{"compound": "GdZn12", "space_group": "I4/mmm", "method": "r²SCAN", "calculated bandgap [eV]": 0.00}
{"compound": "LaAuS2", "space_group": "Pnnm", "method": "HSE", "calculated bandgap [eV]": 2.30}
{"compound": "RaBAsO₅", "space_group": "P3₁21", "method": "HSE", "calculated bandgap [eV]": 5.70}
{"compound": "Tl₂RaO₂", "space_group": "R-3m", "method": "HSE", "calculated bandgap [eV]": 2.02}
{"compound": "Mn2GaCr3Se8", "space_group": "R-3m", "method": "HSE", "calculated bandgap [eV]": 1.06}
{"compound": "AlNb₃(PO₄)₆", "space_group": "R3", "method": "r²SCAN", "calculated bandgap [eV]": 3.40}
{"compound": "Sc₈AsSe₃S₄", "space_group": "R-3m", "method": "r²SCAN", "calculated bandgap [eV]": 0.00}
{"compound": "Sc₃Rh₄Sn", "space_group": "R-3m", "method": "r²SCAN", "calculated bandgap [eV]": 0.00}